Within r2SCAN, tetragonal TaTi₅Pt₂ (No. 115) is found to have a compression modulus of 182 GPa.